formula, space group, functional, density of states within about 0.4 eV of the Fermi energy [states/eV per atom]
rhombohedral Al7CuPt4, R3m, AM05, 0.386